| Formula | Space group | Functional | Result | expt. |
|---|---|---|---|---|
| O4RbScSi | P2_1/m, monoclinic | r2SCAN | energy above hull 69 meV/atom; cohesive energy 6.04 eV/atom; density 3.54 g/cm³ | - |
| scheelite-type CaMoO4 | I4_1/a, tetragonal | r2SCAN | bulk modulus 85 GPa | bulk modulus 81 GPa (powellite, single crystal, 298 K, adiabatic) |